Calculated properties

With LAK on r2SCAN geometries, we obtain for a Zn atom (bonded to 4 O; 3.08 Å from the defect) at interstitial H (charge +1; as a hydroxyl; nearest metals Zn at 2.3 Å, Zn at 2.5 Å, In at 2.7 Å, Ga at 2.9 Å and Ga at 3.0 Å) in amorphous phase of In-Ga-Zn-O with 2:2:1 cation stoichiometry (remark: such values missed their lab check; a learned potential made the glass; includes a lasting rearrangement of the glass) a quadrupole coupling C_Q of ⁶⁷Zn of -21.0 MHz.

Calculations on Y(EtCp)3 adsorbed on hydroxylated α-Al2O3(0001), with 15.3 bridging OH per nm² (0.73 intact molecules per nm²) with RPBE-D3//r2SCAN+rVV10 (remark: not checked against measurements) yield an adsorption energy (negative if bound) of -1.14 eV.